Simulation summary

alpha-Al2O3 (R-3c, #167), Ca_{Al}–Cu_{i} center, charge -1, spin 1/2, about C3 symmetry, nucleus: Ca with 9 O at 2.04 to 2.80 Å, part of the defect, 2.7 Å from the atom with the most spin | HSE06 (remark: this charge is never the stable one) | calcium-43 NQCC -8.82 MHz | η_Q 0.00 | site spin magnetisation (Voronoi-cell integration) 0.000 electrons